Calculated properties

Si self-diffusion in bulk diamond-cubic Si, q = 0 | hybrid DFT (HSE06) (remark: not checked against measurements; not relaxed in its magnetic state) | Si vacancy formation energy 4.25 eV